Simulation summary

Task: estimate the HSE06 ΔSCF on r2SCAN+rVV10 geometries result for a surface O atom (bonded to 2 Al, and to Hf of the adsorbate; accepting an H bond from O; level with the adsorbate-free surface's top heavy atom) beside the adsorbed product of the step O-H* + HfCl4 → O-HfCl3* + HCl on hydroxyl-terminated α-Al2O3(0001) at a bridging OH coverage of 15.3 nm⁻² (coverage 0.73 per nm²) (remark: its lab check passed, but had no case like this; the product may have lower forms).
Answer: oxygen 1s ionisation energy referred to the adsorbate-free surface's vacuum level after calibration against a single measured line 534.07 eV and binding energy offset of the oxygen 1s photoemission peak from the substrate's own peak -0.09 eV